Q: What does r²SCAN give for triclinic Nb4MgO10 (space group P1, no. 1)?
A: The net magnetization is 0.00 μ_B/atom.